1. single gas-phase pair of neutral H and Cu atoms, most stable electronic state found, E = 0 for the dissociated atoms: scalar-relativistic r²SCAN (remark: not checked against measurements) energy relative to the separated atoms at R = 0.6 Å 30.01 eV, energy relative to the separated atoms at R = 0.7 Å 15.94 eV, energy relative to the separated atoms at R = 0.8 Å 7.936 eV, energy relative to the separated atoms at R = 0.9 Å 3.178 eV, energy relative to the separated atoms at R = 1 Å 0.326 eV, energy relative to the separated atoms at R = 1.1 Å -1.355 eV
2. InGaZnO<sub>4</sub> with an amorphous structure, O atom (bonded to 1 In, 1 Ga and 2 Zn at 1.85 to 2.18 Å), defect-free quenched configuration #6: r²SCAN (remark: such values missed their lab check; a learned potential made the glass) ¹⁷O quadrupolar coupling constant C_Q -2.56 MHz, quadrupolar asymmetry 0.36
3. AlN, substitutional phosphorus on the nitrogen site, charge state +1, 1 unpaired electron, free-carrier scattering neglected, defect concentration 1 × 10²⁰ cm⁻³: PBEsol (partly with r²SCAN force constants) + T-matrix and Boltzmann transport (remark: the same calculation in r2SCAN missed its lab check on dopants that give free carriers; the defect's scattering is probably a little low; leaves out scattering by the defect's spin or reorientation; sensitive to a small gap between the defect's levels) average rate of phonon scattering by defects at 2 THz 9.6 ns⁻¹, average rate of phonon scattering by defects at 3 THz 110 ns⁻¹, average rate of phonon scattering by defects at 4 THz 260 ns⁻¹, average rate of phonon scattering by defects at 6 THz 180 ns⁻¹, average rate of phonon scattering by defects at 8 THz 160 ns⁻¹, average rate of phonon scattering by defects at 12 THz 130 ns⁻¹
4. reaction [Zn(C<sub>5</sub>H<sub>7</sub>O<sub>2</sub>)(H<sub>2</sub>O)<sub>4</sub>]⁺(aq) ⇌ [Zn(C<sub>5</sub>H<sub>7</sub>O<sub>2</sub>)(OH)(H<sub>2</sub>O)<sub>3</sub>](aq) + H⁺(aq), ligand, in any protonation state: acetylacetonate: PBE0-D3(BJ)/SMD//B3LYP-D4 with no outer waters and a literature proton hydration energy (remark: the same calculation in ωB97M-V/SMD missed its lab check; the method's mean absolute error on like measurements is 4.1 log units) acidity constant pK_a at 25 °C 12.5
5. the gas-phase dissociative electron attachment e⁻ + Mo(MeCp)(CO)2(NO) → Mo(MeCp)(CO)2⁻ + NO: B2GP-PLYP-D3(BJ)//ωB97X-D3(BJ) (remark: not checked against measurements) thermochemical reaction threshold ΔE(0 K) 2.16 eV
6. otherwise H-terminated Ge(001)-2×1 with −1.5% in-plane strain, reaction Cl* + H* → HCl(g) (recombinative desorption; both atoms leave one Ge atom) with both atoms from the first of two neighbouring top atoms that aren't dimerised (GeH-Cl and GeH-H), periodic surface cell, 2.48 nm²: RPBE//r²SCAN+rVV10 (remark: not checked against measurements) reaction energy with products at infinite separation 0.80 eV, reaction energy ΔE before by-product desorption, products adsorbed 0.76 eV, desorption energy of the gaseous product 0.04 eV
7. gaseous NiH(OH)Cl2: ωB97M-V//ωB97X-D3(BJ) (remark: spin-contaminated; a species has a lower, rearranged form) triplet energy relative to the singlet state 1.8 kJ mol⁻¹
8. single Ru atom adsorbed on Cu(110) at a biaxial strain of −3%: r²SCAN+rVV10 (remark: the adatom is metastable, as it's lower once it enters or rearranges the surface) shortest interatomic distance to Cu at the equilibrium adsorption site (lowest in energy) 2.48 angstrom, height above the topmost atom of the clean surface at the most stable adsorption site 1.23 angstrom, net Bader charge at the lowest-energy adsorption site -0.04 e, unsigned Hirshfeld spin moment of the adatom in its ground-state adsorption site 2.20 Bohr magnetons
9. α-Al<sub>2</sub>O<sub>3</sub> [R-3c], pair made of substitutional carbon on the aluminum site and the oxygen self-interstitial, charge 0, spin 1/2, about C1 symmetry, nucleus: Al with 6 O at 1.82 to 2.05 Å, 1.82 Å from the atom with the most spin: HSE06 (remark: this charge is never the stable one; the isotropic part lacks core polarization) smallest-magnitude principal component of A(²⁷Al) -13.6 MHz, ²⁷Al principal hyperfine constant A<sub>ii</sub> (middle in magnitude) -16.1 MHz, largest-magnitude principal component of A(²⁷Al) -16.7 MHz
10. β-Si<sub>3</sub>N<sub>4</sub>(0001) with surface group densities of 6.0 nm⁻² for NH<sub>2</sub> and 6.0 nm⁻² for NH, etch step (*N)2(*NH)SiH + HF(g) + H2O(g) → (*N)2SiHF···*NH2 + H2O(g) (HF adding across the Si-N back bond (to *NH), with H2O as the proton's relay), supercell cross-section 1.50 nm²: r²SCAN+rVV10 vacuum-referenced highest occupied eigenvalue of the slab prior to the step -4.33 eV, lowest unoccupied level of the slab relative to the vacuum level before reaction -0.54 eV, change in the slab's outward dipole per simulation cell on going from the unreacted surface to the saddle point -0.71 e Å
11. single gas-phase pair of neutral Ca and Sn atoms, most stable electronic state found, E = 0 for the dissociated atoms: scalar-relativistic r²SCAN (remark: not checked against measurements) energy relative to the separated atoms at R = 1.2 Å 75.65 eV, energy relative to the separated atoms at R = 1.3 Å 51.67 eV, energy relative to the separated atoms at R = 1.4 Å 35.22 eV, energy relative to the separated atoms at R = 1.5 Å 24.02 eV, energy relative to the separated atoms at R = 1.6 Å 16.41 eV, energy relative to the separated atoms at R = 1.8 Å 7.678 eV
12. Ru [P63/mmc], O migration by the interstitial mechanism, at the highest saddle for diffusion in three dimensions, O next to 3 Ru: r²SCAN (remark: rough, from a coarse k-mesh) relaxation volume 11.2 Å³
13. oxygen vacancy near the Al<sub>2</sub>O<sub>3</sub>/Al<sub>0.25</sub>Ga<sub>0.75</sub>N(0001) interface, interface 2, Al<sub>0.25</sub>Ga<sub>0.75</sub>N (000-1) (N face)/amorphous Al<sub>2</sub>O<sub>3</sub>, d = 1.7 Å into the Al<sub>2</sub>O<sub>3</sub>, site bonded to 3 Al atoms: TASK (remark: one site in one model; a metastable level in HSE06; the defect moves or rebonds away from this site; the same calculation in HSE06 missed its lab check) thermodynamic charge-state transition energy (+1/0) from the valence band top of Al<sub>0.25</sub>Ga<sub>0.75</sub>N 1.29 eV
14. (101) surface of α-cristobalite SiO<sub>2</sub> with a single-silanol density of 4.9 nm⁻², Hf atom (in C3H11HfO3Si; bonded to 3 O, and to 2 O of the surface) of the adsorbed product of the step Hf-O-H* + SiMe3(NMe2) → Hf-O-SiMe3* + HNMe2 (earlier: HfCl4 binds at O-H and loses Cl as HCl, then H2O replaces the grafted group's Cl with OH, releasing HCl (three times)), adsorbate coverage of 0.61 per nm²: r²SCAN ΔSCF on r²SCAN+rVV10 geometries (remark: its lab check passed, but had no case like this; its calibration, in a metal, may not carry over; the product may have lower forms; less sure for a transition metal in a compound) Hf 4f7/2 core ionization energy (relative to the vacuum level of the surface with no adsorbate, calibrated using one experimental peak) 22.61 eV
15. H-passivated Si(100)-2×1 with each dimer atom bonded to one H, MoCl5 adsorbed, 1.18 nm² slab cell, gas phase at 10 Pa: transition-state theory on r²SCAN+rVV10 (remark: not checked against measurements) log10 of the equilibrium fractional coverage of the molecular (non-dissociated) precursor state at 250 °C, ignoring its reactions -6.2
16. amorphous phase of In-Ga-Zn-O with 5:1:6 cation stoichiometry, Zn atom (bonded to 4 O; 2.76 Å from the defect) at an O vacancy holding one H (charge +1; as H on metal; the missing O was bonded to 2 In and 2 Zn; nearest metals Zn at 2.0 Å, In at 2.3 Å, Zn at 2.4 Å, In at 2.5 Å and Zn at 2.9 Å): LAK on r²SCAN geometries (remark: such values missed their lab check; a learned potential made the glass) ⁶⁷Zn quadrupolar coupling constant C_Q 27.0 MHz
17. bare (111)-oriented rhodium surface, surface Rh atom (bonded to 9 Rh, and to Nb of the adsorbate; 0.1 Å below the adsorbate-free surface's top heavy atom) beside intact adsorbed NbCl5, adsorbate coverage of 1.01 per nm²: r²SCAN+rVV10 (remark: at best metastable, as a reacted form is lower) shortest Rh–Rh bond 2.61 angstrom, longest Rh–Rh bond length 2.74 angstrom, surface–adsorbate Rh–Nb bond length 2.41 angstrom
18. beta-MoSi<sub>2</sub>, interstitial nickel atom: DD-RSH-CAM (remark: a lower state may be missing; this method missed its lab check) only thermodynamically stable charge state 0.00 e
19. PtAl<sub>2</sub> [Fm-3m], aluminum self-interstitial: RPBE (remark: the same calculation in r2SCAN missed its lab check on diffusion in compounds) migration barrier 1.17 eV, E<sub>a</sub> of diffusion including the defect formation energy, stoichiometric compound at 300 °C 1.74 eV
20. crystalline germanium (Fd-3m) with 2.0×10²⁰ cm⁻³ of antimony impurities occupying 0.463% of the lattice sites, regularly spaced neutral dopants, constrained to the pristine r2SCAN cell, no SO coupling, CBM assigned to the L point: LAK on r²SCAN geometries (remark: the same calculation in HSE06 missed its lab check; the sampled k-points may miss some valleys) Fermi level position above the VBM 0.941 eV, shift of the absorption edge to higher energy 0.163 eV, m*<sub>opt</sub> (electrons) 0.152 m₀, ω<sub>p</sub> (unscreened) 1.35 eV
21. a-Ga-Zn-O (Ga:Zn = 2:1) containing an H_i defect, defect charge -1, hydroxyl bridging Ga and Zn via its O, with bonds of 1.91 and 1.98 Å respectively, H to next O 2.1 Å: r²SCAN (remark: a learned potential made the glass; this method's wavenumbers just missed their lab check) harmonic O–H stretch wavenumber 3720 cm⁻¹, O–H bond length 0.966 angstrom, H Bader charge 0.57 e
22. the gas-phase dissociative ionization e⁻ + AlMe2(NMe2) → AlMe2 + NMe2⁺ + 2 e⁻: PBE0-D3(BJ)//ωB97X-D3(BJ) (remark: not checked against measurements; a ground state's spin is unsure; the ion is taken intact, though it has a lower isomer) thermochemical reaction threshold ΔE(0 K) 12.53 eV
23. YPt<sub>2</sub>B [P6<sub>2</sub>22], r²SCAN geometry: HSE06 + Boltzmann transport with a constant relaxation time (remark: the same calculation in r2SCAN missed its lab check on Hall coefficients for a constant mean free path; the mean Hall coefficient's sign depends on the scattering that is assumed) weak-field ordinary Hall coefficient at 295 K with the magnetic field along the a axis -28.3 ×10⁻¹⁰ m³/C, initial slope dρ_H/dB of the ordinary Hall resistivity at 295 K for B ∥ c (negative if electron-like) -31.4 ×10⁻¹⁰ m³/C, orientationally averaged weak-field ordinary Hall coefficient at 295 K -29.4 ×10⁻¹⁰ m³/C
24. coherent epitaxial Fe film on Mo(110): r²SCAN+rVV10 (remark: this method missed its lab check on wetting) incremental formation energy per atom of layer 1 vs. unstrained bulk metal (negative values indicate wetting) -0.01 eV, formation energy per atom of monolayer 2 relative to the unstrained bulk metal 0.02 eV, formation energy per atom of monolayer 3 relative to the unstrained bulk metal 0.16 eV, Δγ = (E<sub>ML</sub>/sub − E<sub>sub</sub> − N E<sub>bulk</sub>)/A -0.02 J/m^2, average energy per atom to desorb the whole first monolayer as free atoms 4.89 eV, energy per atom to bury the first monolayer beneath the top substrate layer 0.46 eV